DFT results

amorphous SiO2 with a surface OH density of 4.1 nm⁻², band of the Si-O stretch of OH bonded to Si (mixed with the motion of the slab's own bonds; bend of OH bonded to Si; one mode per cell) at the reacting site after the step O-H* + O-SiCl3* → (O)2SiCl2* + HCl (earlier: SiCl4 binds at O-H and loses Cl as HCl), 1.5 nm² cell by r2SCAN+rVV10 (remark: not checked against measurements; one small patch, and a learned potential made the glass; the product may have lower forms) -> surface-normal component of the infrared intensity per cell 0.0 km/mol
otherwise hydrogen-covered silicon (110) face, band of the symmetric Si-H stretch of SiH2 bonded to Cl and Ge (one mode per cell) at the reacting site after the step SiH2Cl2(g) → SiH2Cl* + Cl* (at two bonded surface atoms (bare Ge and bare Ge)), 1.3 nm² cell by r2SCAN+rVV10 (remark: not checked against measurements; this method's intensities are noisy on Si and Ge, and weak ones by twofold or more; the product may have lower forms) -> surface-normal component of the infrared intensity per cell 3.3 km/mol